Simulation summary

Formula, Functional, Remark, Adsorption energy relative to the free atom (negative = bound) [eV]
a single Cr adatom on Cu(111), RPBE, the same calculation in r2SCAN+rVV10 missed its lab check on metal adatoms, -1.916
In on 1L 1T-HfS2 (one adsorbed atom), HSE06+D3(BJ)//r²SCAN+rVV10, the same calculation in r2SCAN+rVV10 missed its lab check on metal adatoms; D3's coefficients switch near this geometry; the program warned about an electronic state; may depend on the cell and k-mesh, -2.281